The ligand transfer F* + AlCl(CH3)2 → CH3* + AlFCl(CH3), which hands CH3 to a top Hf atom (originally bonded to 5 F and 1 O) on amorphous-phase HfO₂, θ(F) = 6.7 nm⁻² (A = 1.19 nm² per surface cell) was studied in r²SCAN+rVV10 (remark: one patch of a glass that a learned potential made; the surface is metastable, as it has a lower form), where its length of the new C-Hf bond in the product equals 2.19 Å.